| formula | system | theory | result |
|---|---|---|---|
| the first transition state in the aqueous cleavage of the Zn-O bond of Zn(OH)(H2O)2-OIn(OH)2(H2O) (a cluster model of an oxide of In, Ga, Zn or Sn, such as IGZO or ITO) by oxalic acid | 3 further explicit waters, etchant at 1 mol/L, a path on which the metal first binds the new group; at this point: Zn-O forms | ωB97M-V/SMD//B3LYP-D4 | WBI of the forming Zn–O bond 0.04 |
| first intermediate in the aqueous cleavage of the Zn-O bond of Zn(OH)(H2O)2-OIn(OH)2(H2O) (a cluster model of an oxide of In, Ga, Zn or Sn, such as IGZO or ITO) by H2O2 (keeping its O-O bond) | 3 further explicit waters, etchant at 1 mol/L, a path on which the metal first binds the new group; at this point: with the bond whole and a new group other than water on the metal | ωB97M-V/SMD//B3LYP-D4 | Wiberg index of the scissile Zn–O bond to the leaving group 0.13; partial charge on the central Zn from IAO population analysis 1.56 e; IAO atomic charge on the departing O atom -1.01 e |
| transition state in the aqueous cleavage of the Zn-O bond of Zn(OH)(H2O)2-OZn(OH)(H2O)2 (a cluster model of an oxide of In, Ga, Zn or Sn, such as IGZO or ITO) by acid hydrolysis with H3O⁺ | 3 further explicit waters, etchant at 1 mol/L, hydrolysis; at this point: Zn-O breaks | ωB97M-V/SMD//B3LYP-D4 | Wiberg index of the scissile Zn–O bond to the leaving group 0.04 |